Computed values

ferroelectric orthorhombic HfO2, V_O defect, charge +1, spin 1/2, on the O site with 3 Hf at a mean 2.10 Å, about C1 symmetry, nucleus: Hf with 6 O at 2.01 to 2.22 Å, 3.95 Å from the atom with the most spin | PBEsol on HSE06 geometries (remark: the electron may be partly the host's own) | net unpaired spin inside the atomic Voronoi polyhedron: 0.144 electrons
4H-SiC, (V_Si + As_Si) complex, 4H polytype, charge -1, spin 1, on the quasi-cubic site of Si and the quasi-cubic site of Si, about C1 symmetry, nucleus: C with 3 Si at 1.83 to 1.85 Å, 3.4 Å from the atom with the most spin | r2SCAN on HSE06 geometries | net unpaired spin inside the atomic Voronoi polyhedron: 0.647 electrons